DFT results

amorphous HfO2 with 6.7 OH per nm², reaction [C4H10N]* + HfCl4 → Cl* + [C4H10N]HfCl3 at a full inhibitor layer of butylamine (bound by BuNH2 + OH* → C4H10N* + H2O; 4.2 per nm²), 1.19 nm² cell, gas at 10 Pa by transition-state theory on r²SCAN+rVV10 (remark: not checked against measurements; one patch of a glass that a learned potential made; with estimated vibrations) => log10 of the site-normalized net reaction rate in s⁻¹ at 150 °C, with competing channels neglected -3.6, log10 of the site-normalized net reaction rate in s⁻¹ at 250 °C, with competing channels neglected -3.2, log10 of the site-normalized net reaction rate in s⁻¹ at 350 °C, with competing channels neglected -3.0